amorphous InZnO_x (In/Zn = 1/2), O atom (bonded to 2 In and 2 Zn; 3.81 Å from the defect) at an O vacancy (charge 0; the missing O was bonded to 2 In and 2 Zn; nearest metals In at 1.5 Å, Zn at 1.9 Å, In at 2.6 Å, Zn at 3.0 Å and Zn at 3.0 Å) by DFT-r2SCAN (remark: not checked against measurements; a learned potential made the glass; with the core hole its sign may differ) → initial-state O 1s core-level binding energy shift relative to the O average in the defect-free film 0.02 eV, initial-state O 1s core-level binding energy shift relative to the same atom in the defect-free structure -0.08 eV
Rh(CO)4⁺ formation from gas-phase RhH(CO)4 (e⁻ + RhH(CO)4 → Rh(CO)4⁺ + H + 2e⁻) by B2GP-PLYP-D3(BJ)//ωB97X-D3(BJ) (remark: not checked against measurements) → 0 K thermochemical threshold energy 9.62 eV
gaseous Ge(OAc)2⁺, doublet, cation of: bis(acetato)germanium by ωB97X-D3(BJ) → smallest germanium–oxygen internuclear separation (central atom to ligand) 1.883 Å, longest center-to-ligand Ge–O distance 1.985 Å, θ_min(O–Ge–O) 68 degrees, largest O–Ge–O bond angle 156 degrees
dissociative electron attachment to gas-phase GaCl2(PH3) yielding GaCl(PH3)⁻ + Cl by CCSD(T)//ωB97X-D3(BJ) (remark: not checked against measurements) → 0 K thermochemical threshold energy 2.09 eV
a C dangling bond (backed by three Si) near the interface of SiO2 on the polar faces of 4H-SiC, 0.8 Å into the 4H-SiC from interface 2, the C face, (000-1), of 4H-SiC against SiO2, total charge 0, reaction: C• + H2O → C-OH + H by LC-ωPBE (remark: one path at one site in one model; the released atom ends up bonded, not free; an end point may not be fully relaxed; the path dips below its start; not checked against measurements) → ΔE_IS vs. DB⁰ + H2O(g) -0.07 eV
ZrN (zirconium nitride) (space group Fm-3m), Ni diffusion via vacancies, on the N sublattice, in a pair with one N vacancy by DFT-r2SCAN (remark: not checked against measurements) → vacancy–solute binding energy, positive for attraction 0.06 eV
AlBrCl* → AlBr* + Cl* on the Al-terminated Al3Ta(110) surface by harmonic transition-state theory on r2SCAN+rVV10//rev-vdW-DF2 (remark: the same calculation in rev-vdW-DF2 missed its lab check on barriers) → log10 of the forward rate coefficient in s⁻¹ at 200 °C 5.9, log10 of the forward rate coefficient in s⁻¹ at 300 °C 7.2, log10 of the forward rate coefficient in s⁻¹ at 400 °C 8.1
substitutional fluorine impurity (F_O) in amorphous In-Ga-Zn-O of composition In:Ga:Zn = 2:1:3 by HSE06 (relaxed in HSE06) (remark: a learned potential made the glass; not checked against measurements; the sites that gave a value needn't be typical) → RMS deviation of the O vacancy filling reaction energy from its site average (source ½F2, q = +2 unfilled and +1 filled, electron chemical potential at the CBM) 0.44 eV
amorphous InGaZnO_x (In/Ga/Zn molar ratio 10/1/1), Zn atom (neighbours O at 2.01, 2.01, 2.02, 2.13 and 2.43 Å; nearest metal Ga at 3.01 Å; 2.42 Å from the defect) at interstitial H (charge +1; as a hydroxyl; nearest metals Zn at 2.4 Å, In at 2.6 Å, Ga at 2.6 Å, In at 2.7 Å and In at 2.8 Å) by HSE06 ΔSCF on r2SCAN geometries (remark: not checked against measurements; a learned potential made the glass; without the cell's charged background, about 0.2 eV higher per unit of positive charge) → Zn 2p core-level binding energy shift relative to the Zn average in the defect-free film 0.46 eV
otherwise H-covered Si(001)-2×1, with one Ga atom in the nearest like top site that isn't bonded to the site, reaction Si2H6(g) → SiH3* + SiH3* (dissociative adsorption) at the two atoms of one dimer (bare Si and bare Si), no H on Ga, 2.36 nm² cell by r2SCAN+rVV10 (remark: this method missed its lab check on barriers) → activation barrier from the adsorbed state 0.61 eV, ΔE_TS with reactants at infinite separation as reference 0.04 eV, backward reaction barrier 2.74 eV, overall energy barrier (largest rise from any state to a later one) 0.61 eV
gas-phase reaction Al(CH3CH(CH3)O)(C2H5)2 → Al(CH3CH(CH3)O)(C2H5) + C2H5 by a collision-limit estimate on PBE0-D3(BJ) with Lindemann falloff (remark: not checked against measurements) → lg(k_upper / s⁻¹) at 300 °C, 100 Pa of N2 -7.3
amorphous InZnO_x (In/Zn = 1/5), O atom (bonded to 4 Zn; 2.08 Å from the defect) at interstitial H (charge +1; as a hydroxyl; nearest metals Zn at 2.4 Å, Zn at 2.5 Å, Zn at 2.6 Å, Zn at 2.6 Å and Zn at 2.7 Å) by HSE06 on r2SCAN geometries (remark: such values missed their lab check; a learned potential made the glass; includes a lasting rearrangement of the glass) → oxygen-17 quadrupolar coupling C_Q 2.67 MHz
gas-phase reaction between OsO4 and SiH4 yielding the addition product OsO2(SiH3O)(OH) by ωB97M-V//ωB97X-D3(BJ) (remark: not checked against measurements) → molar reaction enthalpy Δ_rH at T = 298 K -238.6 kJ/mol, molar Gibbs energy change on reaction at 100 °C and a pressure of 1 bar -196.7 kJ/mol, molar Gibbs energy change on reaction at 200 °C and a pressure of 1 bar -184.8 kJ/mol, molar Gibbs energy change on reaction at 300 °C and a pressure of 1 bar -173.1 kJ/mol, molar Gibbs energy change on reaction at 400 °C and a pressure of 1 bar -161.5 kJ/mol
bare molybdenum(110), reaction [C4H4N]* + Mo(CO)6 → [C4H4N]Mo(CO)5* + CO at a full inhibitor layer of pyrrole (bound by pyrrole → C4H4N* + ½ H2; 4.6 per nm²), 1.54 nm² periodic slab model by rev-vdW-DF2//r2SCAN+rVV10 (remark: not checked against measurements) → ΔE‡ relative to the separated reactants 0.58 eV, E_a from the adsorbed state 1.07 eV, reaction energy from the separated reactants to the adsorbed products 0.06 eV, ΔE_rxn (separated reactants → separated products) 0.08 eV
a vacancy of S in free-standing monolayer 1T-ZrS2 by DFT-HSE06 (remark: depends on the cell's size; not checked against measurements) → neutral-defect formation energy with μ_S from α-S 3.41 eV, defect formation energy in the neutral charge state, Zr-rich limit 0.76 eV, defect formation energy in the neutral charge state, S-rich limit 3.41 eV
elementary step O3* → O2* + O* on Cl-covered Rh(111) with 6.0 preadsorbed Cl atoms per nm², periodic surface cell of 1.01 square nanometres by rev-vdW-DF2 (remark: the saddle has no imaginary mode on a rigid slab; the saddle is mainly another motion than the bond's breaking) → transition-state O–O bond length for the bond being broken 1.49 Å, net adsorbate charge at the transition state from Bader analysis -0.77 e, zero-point energy contribution to the forward activation barrier -0.01 eV
LaRhGe2 (lanthanum rhodium germanide) (space group Cmcm), r2SCAN cell and atomic positions, with b > a > c by r2SCAN + Boltzmann transport with a constant relaxation time (remark: this method missed its lab check on Hall coefficients for a constant mean free path; a component's sign depends on the scattering that is assumed; so anisotropic that a polycrystal's value can lie far from the mean) → low-field ordinary Hall constant at 295 K for a field applied along the a direction (positive if hole-like) 4.17 ×10⁻¹⁰ m³/C, 295 K ordinary Hall coeff. (low field, B along b, − for electrons, + for holes) 0.148 ×10⁻¹⁰ m³/C, low-field ordinary R_H (295 K, H ∥ c) 2.01 ×10⁻¹⁰ m³/C, 295 K ordinary Hall coeff. (low field, avg. over directions, − for electrons, + for holes) 2.11 ×10⁻¹⁰ m³/C
dissociative electron attachment to gas-phase CH2(SiH3)2 yielding SiH3CHSiH3⁻ + H, parent molecule: 1,3-disilapropane by B2GP-PLYP-D3(BJ)//ωB97X-D3(BJ) (remark: not checked against measurements) → 0 K thermochemical threshold energy 2.39 eV
otherwise H-covered Si(001)-2×1, reaction SiHCl3(g) → SiHCl2* + Cl* (dissociative adsorption; SiHCl2 goes to the Ge atom and Cl to the Si atom) at neighbouring atoms of two dimers in one row (bare Si and bare Ge), 2.36 nm² cell by transition-state theory on HSE06-D3(BJ)//r2SCAN+rVV10 (remark: r2SCAN+rVV10 missed its lab check on barriers) → log rate (base 10, s⁻¹ per free site) with the gas at 1 Torr as the initial state, at 400 °C 3.4, log rate (base 10, s⁻¹ per free site) with the gas at 1 Torr as the initial state, at 600 °C 3.0, log rate (base 10, s⁻¹ per free site) with the gas at 1 Torr as the initial state, at 800 °C 2.8, log rate (base 10, s⁻¹ per free site) with the gas at 1 Torr as the initial state, at 1000 °C 2.7, common logarithm of the rate constant in s⁻¹ for the adsorbed reactant to cross the barrier at 400 °C 10.3, common logarithm of the rate constant in s⁻¹ for the adsorbed reactant to cross the barrier at 600 °C 10.7
amorphous InGaZnO_x (In/Ga/Zn molar ratio 3/2/1), O atom (of those within 4 Å) whose 1s level changes most at an O vacancy holding one H (charge -1; with two electrons trapped on metals) by HSE06 ΔSCF on r2SCAN geometries (remark: not checked against measurements; a learned potential made the glass; most sites may ionize in a larger cell; some sites include a lasting rearrangement of the glass; most sites are probably less stable than at charge +1) → dispersion (1 s.d.) of oxygen 1s core-level shifts among 6 sites 0.37 eV
reaction Ru(dmbd)(CO)3* → Ru(dmbd)(CO)2* + CO* on Ru(0001) precovered with 7.5 O per nm², 1.59 nm² cell, dmbd: 2,3-dimethylbutadiene by harmonic transition-state theory on rev-vdW-DF2 (remark: this method missed its lab check on clean surfaces' barriers; an adsorbed state may be short-lived; may be too fast, as any rise to the separated fragments isn't counted) → log10 of the forward rate coefficient in s⁻¹ at 200 °C 10.6, log10 of the forward rate coefficient in s⁻¹ at 300 °C 11.1, log10 of the forward rate coefficient in s⁻¹ at 400 °C 11.5
wurtzite CoO(0001) with 5.7 bridging OH per nm² (a model of cobalt's native oxide), reaction O-H* + MoO2Cl2 → O-MoO2Cl* + HCl, 1.40 nm² cell, gas at 10 Pa by transition-state theory on HSE06-D3(BJ)//r2SCAN+rVV10 (remark: r2SCAN+rVV10 missed its lab check on sticking probabilities; a lower path may exist; a structure isn't fully relaxed; other bonds change too) → log10 of the reactive sticking coefficient at 250 °C 0.0
SiBrI adsorbate on the silicon-terminated (112) face of tetragonal-phase WSi2 by RPBE//rev-vdW-DF2 (remark: the same calculation in rev-vdW-DF2 missed its lab check) → formation energy relative to HBr(g), SiH4(g), HI(g) and H2(g) -1.58 eV
khatyrkite (CuAl2) by LAK (remark: not checked against measurements) → ballistic conductance per unit area across the (001) plane 1.08 ×10¹⁵ S/m², ballistic conductance per unit area across the (100) plane 0.915 ×10¹⁵ S/m², ballistic conductance per unit area across the (110) plane 0.880 ×10¹⁵ S/m², ballistic conductance per unit area across the (101) plane 0.958 ×10¹⁵ S/m², ballistic conductance per unit area across the (111) plane 0.951 ×10¹⁵ S/m², ballistic conductance per area, mean over all planes 0.941 ×10¹⁵ S/m²